formula  system  functional  remark  result
bare Ru(0001) slab  tetrakis(dimethylamido)hafnium adsorbed on a full inhibitor layer of 1-octanethiol (bound by OctSH → C8H17S* + ½ H2; 5.7 per nm²), less one molecule per cell,, 1.57 nm² supercell  r2SCAN+rVV10  the reference layer relaxed to a lower form  closest approach of the molecule's Hf to any inhibitor H atom 3.10 angstrom; height of the precursor Hf atom above the topmost heavy atom of the undisturbed layer 3.4 angstrom; net QTAIM (Bader) charge of the adsorbed species 0.02 e
bare TiN(100)  tricarbonyl(cycloheptatriene)molybdenum adsorbed on a full inhibitor layer of 3-hexyne (bound by hexyne → C6H9* + ½ H2; 2.8 per nm²), 1.78 nm² cell, gas at 10 Pa  transition-state theory on rev-vdW-DF2//r2SCAN+rVV10  not checked against measurements; with estimated vibrations  log₁₀ of the equilibrium fractional surface coverage of the undissociated molecule at 250 °C, reactions excluded -10.4
Si(100)-(2×1), with one OH and one H on each dimer, and every OH on the same side of the row  reaction Si-H* + Ru(tmm)(CO)3 → Si-Ru(CO)3(tmm·H)* (Ru(tmm)(CO)3 = tricarbonyl(trimethylenemethane)ruthenium) at a full inhibitor layer of (dimethylamino)trimethylsilane (bound by SiMe3(NMe2) + H* → SiC3H9* + C2H7N; 3.4 per nm²), 1.18 nm² cell  r2SCAN+rVV10  not checked against measurements; a surface atom is drawn up, over an unknown barrier; an electron may have moved between the precursor and the surface; from a constrained structure, not a true saddle; its electronic state is in doubt; other bonds change too  TS energy relative to separated reactants 6.01 eV; barrier height measured from the adsorbed state 6.41 eV; inhibitor-induced shift in transition-state energy (inhibited minus uninhibited surface, each at its best site) 4.92 eV
bare C54-TiSi2(001) slab  reaction MoCl5 → MoCl4* + Cl* at a full inhibitor layer of bis(dimethylamino)dimethylsilane (bound by SiMe2(NMe2)2 → SiC4H12N* + C2H6N*; 1.3 per nm²), 1.57 nm² periodic slab, gas held at 10 Pa  transition-state theory on rev-vdW-DF2//r2SCAN+rVV10  not checked against measurements; from a constrained structure, not a true saddle; other bonds change too; the inhibitors move aside, over an unknown barrier; the product can fall back, so it assumes a further step that takes 1 s; the slab has a lower form; with estimated vibrations  log₁₀ of the net reaction rate per surface site (s⁻¹) at 250 °C, side reactions ignored -1.4; log₁₀ of the net reaction rate per surface site (s⁻¹) at 400 °C, side reactions ignored -0.7; log₁₀ of the net reaction rate per surface site (s⁻¹) at 550 °C, side reactions ignored -0.2
bare Pt(111) slab  reaction C5H7O2* + H2O → Hacac + OH* at a full inhibitor layer of acetylacetone (enol) (bound by Hacac → C5H7O2* + ½ H2; 2.4 per nm²), 1.67 nm² periodic slab, gas held at 10 Pa  transition-state theory on optB88-vdW//r2SCAN+rVV10  r2SCAN+rVV10 missed its lab check on layers' densities and losses; a higher saddle may lie on the way  Arrhenius activation energy of the reaction from the adsorbed state at 250 °C 1.30 eV; log10 k_fwd (k_fwd in s⁻¹, adsorbed reactant) at 250 °C -0.3; log10 of the fraction of impinging molecules that react at 250 °C -13.0
bare Ta(110)  tricarbonyl(trimethylenemethane)ruthenium adsorbed, 1.23 nm² cell, gas at 10 Pa  transition-state theory on rev-vdW-DF2//r2SCAN+rVV10  this method missed its lab check on desorption; the adsorbed molecule has a nearly broken bond  log₁₀ of the equilibrium fractional surface coverage of the undissociated molecule at 250 °C, reactions excluded 0.0
amorphous SiO2 with 4.1 OH per 100 Å² of surface  reaction O-H* + Ni(dmap)2 → O-Ni(dmap)* + Hdmap (Ni(dmap)2 = bis(1-dimethylamino-2-propoxo)nickel) at a full inhibitor layer of (dimethylamino)trimethylsilane (bound by SiMe3(NMe2) + H* → SiC3H9* + C2H7N; 2.8 per nm²), 1.45 nm² periodic slab, gas held at 10 Pa  transition-state theory on HSE06-D3(BJ)//r2SCAN+rVV10  not checked against measurements; crowded by its periodic images; from a constrained structure, not a true saddle; its electronic state is in doubt; one patch of a glass that a learned potential made; the slab has a lower form; with estimated vibrations  log10 k_fwd (k_fwd in s⁻¹, adsorbed reactant) at 250 °C -17.4
amorphous HfO2 with 6.7 OH per 100 Å² of surface  reaction [C7H8N]* + HfCl4 → Cl* + [C7H8N]HfCl3 at a full inhibitor layer of p-toluidine (bound by toluidine + OH* → C7H8N* + H2O; 4.2 per nm²), 1.19 nm² periodic slab, gas held at 10 Pa  transition-state theory on HSE06-D3(BJ)//r2SCAN+rVV10  not checked against measurements; one patch of a glass that a learned potential made; with estimated vibrations  −kB d ln k_des/d(1/T) of the gaseous product at 250 °C 0.82 eV; common logarithm of k_des in s⁻¹ for the volatile product at 250 °C 12.2
bare CoSi2(111), ending in a Si-Co-Si trilayer  tetrakis(dimethylamido)hafnium adsorbed on a full inhibitor layer of (dimethylamino)trimethylsilane (bound by SiMe3(NMe2) → SiC5H14N* + H*; 2.7 per nm²), 1.10 nm² cell  transition-state theory on rev-vdW-DF2//r2SCAN+rVV10  not checked against measurements; with estimated vibrations  base-10 logarithm of the rate constant for desorption of the intact molecule in s⁻¹ at 150 °C 12.8
Cu2O(100) with 5.6 bridging OH/nm² standing in for copper's native oxide, carrying the product of the reaction O-H* + WCl5 → O-WCl4* + HCl  reaction WCl4* + H2 → WHCl3* + HCl, 1.43 nm² periodic slab, gas held at 10 Pa  transition-state theory on HSE06-D3(BJ)//r2SCAN+rVV10  not checked against measurements  log₁₀ of the net reaction rate per surface site (s⁻¹) at 150 °C, side reactions ignored -11.2; log₁₀ of the net reaction rate per surface site (s⁻¹) at 250 °C, side reactions ignored -8.3; log₁₀ of the net reaction rate per surface site (s⁻¹) at 350 °C, side reactions ignored -6.4; log₁₀ of the net reaction rate per surface site (s⁻¹) at 450 °C, side reactions ignored -4.9
model native oxide of Mo: a-MoO3, 4.1 OH nm⁻²  reaction Ru(EtCp)(dmpd) → RuC14H20* (in which its Ru-C bond parts; Ru(EtCp)(dmpd) = (2,4-dimethylpentadienyl)(ethylcyclopentadienyl)ruthenium), 1.46 nm² supercell  rev-vdW-DF2//r2SCAN+rVV10  not checked against measurements; one patch of a glass that a learned potential made; the path was followed in a higher electronic state  reaction energy to the adsorbed products, relative to the separated reactants -1.46 eV
molybdenum (110) surface with an ordered (2×1) oxygen adlayer in three-fold hollows at half-monolayer coverage  reaction Ru(EtCp)2 → C14H17Ru* + H* (by C-H scission, with the H going to the surface's O; Ru(EtCp)2 = bis(ethylcyclopentadienyl)ruthenium), 1.12 nm² supercell  optB88-vdW//r2SCAN+rVV10  not checked against measurements  reaction energy to the adsorbed products, relative to the separated reactants -0.89 eV
bare W(110) slab  HfCl4 adsorbed on a full inhibitor layer of (dimethylamino)dimethyl(3,3,3-trifluoropropyl)silane (bound by SiMe2(C2H4CF3)(NMe2) → SiC6H13NF3* + CH3*; 1.3 per nm²), 1.48 nm² supercell  transition-state theory on r2SCAN+rVV10  not checked against measurements; the inhibitors move aside, over an unknown barrier; with estimated vibrations  Arrhenius E_des for intact molecular desorption at 250 °C 1.84 eV; log10(ν_des / s⁻¹) for desorption of the intact molecule at 250 °C 18.3; base-10 logarithm of the rate constant for desorption of the intact molecule in s⁻¹ at 150 °C -3.7; base-10 logarithm of the rate constant for desorption of the intact molecule in s⁻¹ at 250 °C 0.5; base-10 logarithm of the rate constant for desorption of the intact molecule in s⁻¹ at 350 °C 3.4
amorphous WO3 with 4.1 OH per nm² (a model of tungsten's native oxide), carrying the product of O-H* + Ru(dmbd)(CO)3 → O-Ru(CO)3(dmbd·H)*  reaction Ru(CO)3(dmbd·H)* + H2 → RuH(CO)3(dmbd·H)* + H* (with that H on an atom that held the fragment), 1.46 nm² periodic slab, gas held at 10 Pa  transition-state theory on optB88-vdW//r2SCAN+rVV10  not checked against measurements; an unconfirmed saddle; one patch of a glass that a learned potential made; with estimated vibrations  log10 k_fwd (k_fwd in s⁻¹, adsorbed reactant) at 250 °C 0.0
hydroxylated rutile SnO2(110), with 4.7 terminal OH and 4.7 bridging OH per nm²  reaction O-H* + HfCp(NMe2)3 → O-Hf(NMe2)3* + CpH (with further changes of bonds; HfCp(NMe2)3 = (cyclopentadienyl)tris(dimethylamido)hafnium), 1.29 nm² cell  r2SCAN+rVV10  sensitive to the slab's thickness  dTS(H–C) of the bond formed in the reaction 1.21 angstrom; dTS(Hf–O) of the bond formed in the reaction 2.28 angstrom; O–H separation at the saddle point for the bond that breaks 1.44 angstrom; lower limit on the imaginary-mode wavenumber at the TS 42 cm⁻¹
uncovered cubic TaN(100) in a distorted form  (cyclopentadienyl)trimethoxohafnium adsorbed, 1.54 nm² supercell  RPBE//r2SCAN+rVV10  not checked against measurements; a structure isn't fully relaxed; its electronic state is in doubt; the ideal slab's distortion is peculiar to this cell  non-dissociative adsorption energy (negative if bound) -1.28 eV